Calculated properties

| crystal | space group | case | method | remark | EA [eV] |
|---|---|---|---|---|---|
| rhombohedral SrIn2SnO6(11-20) slab | R-3 | thickness t = 8.3 Å | DFT (PBEsol) | - | 4.60 |
| CaYAgS3 | P21/m | (100) surface, 7.3 Å film | DFT (LDA) | - | 4.43 |
| monoclinic InAlS2(110) slab | C2/m | thickness t = 10.1 Å | DFT (r2SCAN) | - | 4.33 |
| tetragonal Fe2HfF8(110) slab | I-42m | thickness t = 10.4 Å | DFT (PBEsol) | doubtful: the cell isn't fully relaxed | 5.20 |
| tetragonal Cs2AsF5(100) slab | I4mm | thickness t = 6.6 Å | hybrid DFT (HSE06) | - | 1.10 |
| monoclinic InGa3Se3S | Pm | two-dimensional (2D) nanosheet, 2-layer slab | SCAN+rVV10 | doubtful | 3.85 |
| orthorhombic GaAlAsSb(010) slab | Pmc21 | thickness t = 7.2 Å | DFT (r2SCAN) | - | 4.09 |
| Y3C2 | P-3m1 | (11-20) surface, 7.2 Å film | DFT (r2SCAN) | - | 2.18 |
| MgPbS2 | C2/m | (100) surface, 22.5 Å film | r2SCAN+rVV10 | - | 2.98 |
| tetragonal Zn5S2SeTe2(100) slab | I-4m2 | thickness t = 4.0 Å | DFT (PBEsol) | - | 3.39 |
| Sr2Sb2Te | I4/mmm | (101) surface, 4.2 Å film | hybrid DFT (HSE06) | - | 2.66 |
| orthorhombic BaLaNO(100) slab | Pca21 | thickness t = 11.1 Å | r2SCAN+rVV10 | - | 1.15 |
| monoclinic Ga2Se5 | C2/m | two-dimensional (2D) nanosheet, thickness 1 layer | rev-vdW-DF2 | - | 4.15 |
| NaHgF3 | R3c | (11-20) surface, 5.9 Å film | DFT (LDA) | - | 5.21 |
| antifluorite Mg2Ge | Fm-3m | (111) surface, 7.4 Å film | DFT (LDA) | - | 2.73 |
| tetragonal NiNbO4(110) slab | I41md | thickness t = 9.3 Å | DFT (r2SCAN) | - | 6.88 |